Computed values

Crystal & Symmetry & Case & Method & Remark & Result \\
\hline
one Pb atom on free-standing monolayer h-BN with a four-atom hole (one B and its three neighbours) & - & where it lands, in a periodic sheet of 68 atoms & r2SCAN+rVV10 & - & HOMO energy relative to the vacuum level on the atom's side -3.74 eV; energy of the lowest unoccupied state referenced to the atom-side vacuum level -2.71 eV \\
phosphorus-doped oxide (PSG) with 1 P per 8 Si (Si₃₂P₄O₇₄ cell) & - & one HCl molecule, closest guest–host pair H···O at 2.14 Å, in one cell's bottleneck, bounded by a ring of 9 Si, 1 P and 10 O and centred 2.23 Å from the nearest atom of the glass without the guest & rev-vdW-DF2 on r2SCAN+rVV10 geometries & not checked against measurements; the glass is a bond-switching model; for the intact gas, which may also react with the glass & E_TS − E_gas for permeation (TS: highest point of the easiest path through the glass, gas: free-gas reference state) 1.09 eV; energy barrier for diffusion along the easiest path through the glass (highest point minus lowest-energy site) 1.33 eV \\
D022 TaNi3 & I4/mmm & r2SCAN structure & r2SCAN + Boltzmann transport with a constant mean free path & not checked against measurements & transverse orbital magnetoresistance Δρ/ρ at Bλ = 100 T nm (averaged over three axes) 0.17 %; transverse orbital magnetoresistance Δρ/ρ at Bλ = 1000 T nm (averaged over three axes) 11 %; three-axis-averaged longitudinal orbital magnetoresistance at Bλ = 100 T·nm 0.16 %; three-axis-averaged longitudinal orbital magnetoresistance at Bλ = 1000 T·nm 11 % \\
C-type Y₂O₃ & - & Gd_Y defect, 24d site, 6-fold O coordination, mean distance 2.28 Å & DD-RSH-CAM & this charge state isn't settled & d_NN(Gd–O) at q = -2 2.27 angstrom; Gd off-site displacement, q = -2 0.24 angstrom \\
MoIr₃ & P6₃/mmc & r2SCAN-relaxed structure & GGA-PBEsol & - & a-axis ρ₀λ figure of merit in the constant-mean-free-path approximation 9.58 ×10⁻¹⁶ Ω m²; product of bulk resistivity and electron mean free path for current along c, with constant mean free path 8.46 ×10⁻¹⁶ Ω m²; ρ_0λ from the directionally averaged conductivity in the constant-mean-free-path approximation 9.17 ×10⁻¹⁶ Ω m² \\
the reaction Ir(CH2CHCH2)3(g) + 21/2 O2(g) → Ir(s) + 9 CO2(g) + 9/2 H2(g) + 3 H2O(g) & - & - & RPBE//rev-vdW-DF2 & this method missed its lab check, putting depositions too far uphill & ΔE_rxn (electronic) -43.16 eV; reaction free energy at 200 °C with each gas at 1 bar -46.37 eV; reaction free energy at 300 °C with each gas at 1 bar -46.94 eV; reaction free energy at 400 °C with each gas at 1 bar -47.52 eV \\
pristine Cu(111) & - & band of the skeletal bend at CH bonded to two C (mixed with the skeletal bend at CH bonded to two C and Cu; the 4th highest in wavenumber of 5 such; one mode per cell) at the reacting site after the step aniline → NHPh* + H* (aniline dissociates at a bond to H), 0.9 nm² supercell & r2SCAN+rVV10 & such values missed their lab check in r2SCAN+rVV10; the product may have lower forms & band position (harmonic approximation) 621 cm⁻¹; harmonic frequency ω of the deuterated analog (D for H) 595 cm⁻¹ \\
Al(CH₃) overlayer on Rh(111) & - & 1.01 nm² surface supercell & r2SCAN+rVV10//rev-vdW-DF2 & not checked against measurements; the slab's lower magnetic state isn't used & integral formation energy per adsorbate at 9.9 nm⁻², Al(s)/CH₄(g)/H₂(g) references -1.28 eV; integral formation energy per adsorbate at 11.9 nm⁻², Al(s)/CH₄(g)/H₂(g) references -0.75 eV \\
Li3Al2 & R-3m & r2SCAN structure & r2SCAN + Boltzmann transport with a constant relaxation time & this method missed its lab check on Hall coefficients for a constant mean free path & low-field Hall coefficient R_0 for H ∥ a at T = 295 K 1.69 ×10⁻¹⁰ m³/C; ordinary part of the weak-field Hall coefficient at 295 K for H//c (R_H < 0 if electron-like) 4.53 ×10⁻¹⁰ m³/C; directional mean of the ordinary Hall coefficient for ω_cτ ≪ 1 at 295 K (R_H < 0 for electrons) 2.63 ×10⁻¹⁰ m³/C \\
gas-phase reaction InH2(OiPr) → InH + iPrOH & - & - & transition-state theory on r2SCAN-D4//PBE0-D3(BJ) & not checked against measurements & lg(k∞/s⁻¹) at T = 200 °C -4.8; lg(k∞/s⁻¹) at T = 300 °C -1.7; lg(k∞/s⁻¹) at T = 400 °C 0.5 \\
pair of neutral Fe and Pt atoms in vacuum & - & head-on approach along the lowest potential curve found, at the stated c.m. energy & scalar-relativistic Hartree-Fock & not checked against measurements; lacks spin-orbit coupling, which matters here & classical turning point at 3 eV 1.855 angstrom; classical turning point at 10 eV 1.620 angstrom; classical turning point at 30 eV 1.370 angstrom; classical turning point at 100 eV 1.087 angstrom \\
Si & - & (N_Si–Oᵢ) defect complex, global-minimum configuration found for each charge state & r²SCAN & - & Ω_rel for q = -1 with E_F at the valence-band maximum -9.9 Å^3; V_rel (q = -1, E_F = CBM) -7.1 Å^3; (dE_f/dε_∥)_min over orientations, (001) biaxial strain, tension positive, q = -1, E_F = E_VBM 69 meV/%; (dE_f/dε_∥)_max over orientations, (001) biaxial strain, tension positive, q = -1, E_F = E_VBM 87 meV/%; dE_f/dε for uniaxial stress ∥ [110] (ε > 0 in tension, q = -1, E_F = E_VBM, min. over orientations) -92 meV/%; formation energy change per unit tensile strain under [110] uniaxial stress, highest value over orientations, q = -1, E_F at the valence band maximum 160 meV/% \\